Crystal, System, Method, Remark, Result
amorphous SiO2 with 4.1 OH/nm², "tris(methylcyclopentadienyl)yttrium adsorbed on a full inhibitor layer of (dimethylamino)trimethylsilane (bound by SiMe3(NMe2) + H* → SiC3H9* + C2H7N; 2.8 per nm²), less one molecule per cell,, 1.45 nm² of surface per supercell", r²SCAN+rVV10, one patch of a glass that a learned potential made; the slab has a lower form, minimum H(molecule)–O(surface) distance 2.40 Å; Y height of the precursor above the pristine layer's top heavy atom 1.6 Å; Bader charge of the adsorbate 0.02 e
TiN(111) slab with NH groups filling all the positions that would continue the N sublattice, "reaction N-H* + HfCp(NMe2)3 → N-Hf(C5H5)(NMe2)2* + HNMe2 (HfCp(NMe2)3 = (cyclopentadienyl)tris(dimethylamido)hafnium), 0.93 nm² of surface per supercell", r²SCAN+rVV10, crowded by its periodic images; the saddle covers only part of the step, Bader charge of the reacting H atom at the transition state 0.46 e; Bader charge of the reacting Hf atom at the transition state 2.42 e
disordered RuO2 adlayer on Ru(0001) with surface OH coverage of 3.8 per nm² (model of native RuOx on Ru), "tricarbonyl(trimethylenemethane)ruthenium adsorbed on a full inhibitor layer of butylphosphonic acid (bound by BuPO3H2 + OH* → PC4H10O3* + H2O; 3.8 per nm²), less one molecule per cell,, at a gas pressure of 10 Pa, in a 1.57 nm² simulation cell", transition-state theory on optB88-vdW//r²SCAN+rVV10, not checked against measurements; its electronic state is in doubt; one patch of a glass that a learned potential made; the reference layer relaxed to a lower form; with estimated vibrations, "log10(θ) at adsorption-desorption equilibrium for the intact molecule, 250 °C, reactions ignored -7.0"
Si(100)-(2×1):H with one H per dimer atom, "reaction MoOCl4 → MoOCl3* + Cl* (opening one of the surface's Si-Si bonds), at a gas pressure of 10 Pa, in a 1.18 nm² simulation cell", transition-state theory on optB88-vdW//r²SCAN+rVV10, "r2SCAN+rVV10 missed its lab check on sticking probabilities; a higher saddle may lie on the way; a spin crossing wasn't calculated; an electron probably moves on adsorption; an unconfirmed saddle; from a constrained structure, not a true saddle; its electronic state is in doubt; the path was followed in a higher electronic state", log10(k/s⁻¹) from the adsorbed state at 250 °C 2.3